Computed values

When trigonal PdPtAu [P3m1, trigonal] is calculated with r²SCAN, the main component V<sub>zz</sub> of the EFG tensor at Pt is -6.79 ×10²¹ V/m² and the platinum electric field gradient (EFG) asymmetry parameter is 0.00. We ran r²SCAN on V3Ru3Pt2 [Pmmm] and found that its main component V<sub>zz</sub> of the EFG tensor at Pt is -3.69 ×10²¹ V/m² and its platinum electric field gradient (EFG) asymmetry parameter is 0.63. When Sc5CoAu2 [Pbam] is calculated with r²SCAN, the main component V<sub>zz</sub> of the EFG tensor at Au is -29.0 ×10²¹ V/m² and the gold electric field gradient (EFG) asymmetry parameter is 0.37. When hexagonal YNiPtGa [P6<sub>3</sub>mc, hexagonal] is calculated with r²SCAN, the main component V<sub>zz</sub> of the EFG tensor at Pt is 7.56 ×10²¹ V/m² and the platinum electric field gradient (EFG) asymmetry parameter is 0.00. We ran r²SCAN on tetragonal Ti<sub>5</sub>Co<sub>4</sub>Ir [P4/mmm, tetragonal] and found that its main component V<sub>zz</sub> of the EFG tensor at Ir is -11.7 ×10²¹ V/m², its iridium electric field gradient (EFG) asymmetry parameter is 0.00, its modulus of the iridium nuclear quadrupole coupling e²Qq/h is 231 MHz and its highest nuclear quadrupole resonance frequency of iridium is 116 MHz. We ran r²SCAN on orthorhombic Mg<sub>8</sub>Ir<sub>2</sub>Pt [Immm, orthorhombic] and found that its main component V<sub>zz</sub> of the EFG tensor at Ir is 3.23 ×10²¹ V/m², its iridium electric field gradient (EFG) asymmetry parameter is 0.49, its modulus of the iridium nuclear quadrupole coupling e²Qq/h is 63.8 MHz, its highest nuclear quadrupole resonance frequency of iridium is 33.1 MHz, its main component V<sub>zz</sub> of the EFG tensor at Pt is 5.62 ×10²¹ V/m² and its platinum electric field gradient (EFG) asymmetry parameter is 0.29. We ran r²SCAN+rVV10 on RbHgCdBr5 [C2/c] and found that its main component V<sub>zz</sub> of the EFG tensor at Hg is -8.97 ×10²¹ V/m² and its mercury electric field gradient (EFG) asymmetry parameter is 0.56. When monoclinic Ba<sub>3</sub>PtAg<sub>2</sub> [P2/m, monoclinic] is calculated with r²SCAN, the main component V<sub>zz</sub> of the EFG tensor at Pt is -7.75 ×10²¹ V/m² and the platinum electric field gradient (EFG) asymmetry parameter is 0.84.